Computed values

Crystal; Case; Method; Result
polar orthorhombic (Pca2_1) Hf₀.₅Zr₀.₅O₂, La on 6.25% of cation sites, Y on 6.25% of cation sites, compensating O vacancies on 3.12% of O sites; stress-free, one quasi-random Hf14Zr14La2Y2O62 cell; r2SCAN+rVV10; effective coordination number of La 7.0
ZrO₂:(La,Nb) in the polar Pca2₁ phase, on 6.25% and 6.25% of cation sites respectively; clamped to the polar phase's (001) plane at +2% biaxial strain, in its own lowest orientation, one quasi-random Zr28La2Nb2O64 cell; r2SCAN+rVV10; "effective coordination number of La 6.9; mean bond length around La 2.394 angstrom; effective coordination number of Zr 6.4; mean bond length around Zr 2.151 angstrom; effective coordination number of Nb 5.7; mean bond length around Nb 2.019 angstrom"
polar orthorhombic (Pca21) ZrO2 with La on 6.25% of the cation sites and compensating vacancies on 1.56% of the O sites; clamped to the polar phase's (001) plane at 0% biaxial strain, in its own lowest orientation, one quasi-random Zr30La2O63 cell; r2SCAN+rVV10; "effective coordination number of La 6.6; mean bond length around La 2.395 angstrom; effective coordination number of Zr 6.6; mean bond length around Zr 2.144 angstrom; effective coordination number of O 3.3; mean bond length around O 2.149 angstrom"
HfO₂ in the antipolar Pbca structure, dual-substituted on the cation sublattice with 6.25% La and 6.25% V; stress-free, one quasi-random Hf28La2V2O64 cell; r2SCAN+rVV10; "effective coordination number of La 6.9; mean bond length around La 2.372 angstrom; effective coordination number of Hf 6.7; mean bond length around Hf 2.133 angstrom; effective coordination number of V 5.1; mean bond length around V 1.908 angstrom"
antipolar Pbca phase of HfO₂ with La substituted on 6.25% of the cation sites and 1.56% of the O sites vacant for charge compensation; clamped to the polar phase's (001) plane at +3% biaxial strain, in its own lowest orientation, one quasi-random Hf30La2O63 cell; r2SCAN+rVV10; "effective coordination number of La 6.5; mean bond length around La 2.412 angstrom; effective coordination number of Hf 6.6; mean bond length around Hf 2.149 angstrom; effective coordination number of O 3.3; mean bond length around O 2.153 angstrom"